Calculated properties

At the r2SCAN level, Zn2PtO4 (Imma) shows a formation enthalpy of -1.22 eV per atom.
At the r2SCAN level, IrBaSi (No. 64) shows a formation enthalpy of -0.84 eV per atom.
At the r2SCAN level, HfSrSiO5 (No. 15) shows a formation enthalpy of -3.48 eV per atom.
At the r2SCAN level, Cu2GaAlO4 (R-3m) shows a formation enthalpy of -1.89 eV per atom.
According to r²SCAN+rVV10, PtPdF8 (No. 5) has a formation enthalpy of -1.43 eV per atom.
At the HSE06+D3 level, NaNbO3 (R3c) shows a formation enthalpy of -2.61 eV per atom. Experiment gives NaNbO3 (rhombic, Pbcm) a formation enthalpy of -1325 kJ/mol (298 K).
At the r²SCAN+rVV10 level, AcSCl (No. 216) shows a formation enthalpy of -2.71 eV per atom.
At the HSEsol level, Al7Ga8Cu15BiAgTe32 (No. 1) shows a formation enthalpy of -0.40 eV per atom.
At the r²SCAN+rVV10 level, ordered Cs0.5Li0.5AlTeSe (No. 12) shows a formation enthalpy of -1.08 eV per atom.
At the r²SCAN+U level, NiTiB2O6 (No. 148) shows a formation enthalpy of -2.58 eV per atom.
At the r2SCAN level, YO(OH) (yttrium oxyhydroxide) (No. 87) shows a formation enthalpy of -2.78 eV per atom.
According to r2SCAN, Y2BiSbO7 (C2221) has a formation enthalpy of -2.64 eV per atom.